a mean-field microkinetic model on RPBE//rev-vdW-DF2 (worse than guessing on published processes) gives deposition of molybdenum on Mo(111) by thermal ALD cycles of MoO2(CH3COCHCOCH3)2/B2H6 (doses: 10 Pa for 2 s then 100 Pa for 10 s, with 5 s purges, acac: acetylacetonate) (remark: this model missed its lab check; the precursor already loosens a ligand as it lands; the model has no sink for the precursor's carbon, so any that stays limits growth; saturation is unsure, as dense layers rebuild the surface; no growth of Mo, with solid B favoured; that may be false, as this functional puts deposition too far uphill) a net number of Mo atoms deposited per unit area per cycle at 200 °C of 0.00 atoms/nm² and a net number of Mo atoms deposited per unit area per cycle at 400 °C of 0.00 atoms/nm².
a mean-field microkinetic model on rev-vdW-DF2 (worse than guessing on published processes) gives MoSi2 thermal ALD using MoF6 as the first precursor and SiH2I2 as the second, on the Mo/Si-terminated tetragonal MoSi2(110) substrate (doses: 10 Pa for 2 s then 100 Pa for 10 s, with 5 s purges) (remark: this model missed its lab check; some by-products' volatility is assumed; saturation is unsure, as dense layers rebuild the surface; by-products leave only because the model's crowding weakens their binding; self-limited growth; the amount may depend on the film's assumed reach; the outcome rests on a by-product's vapour pressure, which is very unsure) a net number of Mo atoms deposited per unit area per cycle at 100 °C of 2.8 atoms/nm² and a net number of Si atoms deposited per unit area per cycle at 100 °C of 5.6 atoms/nm².